crystal  space group  case  functional  CBM depth below vacuum [eV]
KCN (potassium cyanide)  Cc  (010)-oriented surface, 10.9 Å film  DFT (LDA)  1.06
Cs2PbCl2At2  I4/mmm  (100) surface, 8.5 Å film  DFT (LDA)  3.24